Computed values

compound	space group	case	theory	result
Ca3Mg	Cmcm	+1.5% uniaxial strain along [001], other dimensions held	MEAM (force field)	ΔE vs. the undeformed cell 1.030 meV atom⁻¹; stress along the uniaxial loading direction (positive for tension) 0.580 GPa
GeSi4C	Imm2	+2.4% uniaxial strain along [010], other dimensions held	PET-OMat-S (machine-learned potential)	ΔE vs. the undeformed cell 6.447 meV atom⁻¹; stress along the uniaxial loading direction (positive for tension) 4.951 GPa
Sc2SrS3O	Cmc21, orthorhombic	under biaxial strain of +1.5% in the (001) plane	r2SCAN	ΔE vs. the undeformed cell 3.156 meV atom⁻¹; mean in-plane stress σ∥ (positive = tensile) 1.768 GPa
CuAu-ordered copper indium sulfide	-	uniaxial strain ε = +1% along [110]	rMS-RPBEl	ΔE vs. the undeformed cell 0.201 meV atom⁻¹; stress along the uniaxial loading direction (positive for tension) 0.454 GPa
SnGe2SiO8	Cmmm, orthorhombic	uniaxial strain ε = +1.6% along [010]	MACE-MPA-0 (machine-learned potential)	ΔE vs. the undeformed cell 2.851 meV atom⁻¹; stress along the uniaxial loading direction (positive for tension) 5.629 GPa
TiCoNi2	P4/mmm	-2% biaxial strain in the (001) plane	EAM (force field)	ΔE vs. the undeformed cell 4.856 meV atom⁻¹; mean in-plane stress σ∥ (positive = tensile) -3.361 GPa
C16H10ZnN4O2	P-1, triclinic	uniaxial strain ε = +2.4% along [100]	r2SCAN+D3(BJ)	ΔE vs. the undeformed cell 0.175 meV atom⁻¹; stress along the uniaxial loading direction (positive for tension) 0.061 GPa
beta-PbO2	P42/mnm	+3% biaxial strain in the (001) plane	WC	ΔE vs. the undeformed cell 11.54 meV atom⁻¹; mean in-plane stress σ∥ (positive = tensile) 4.293 GPa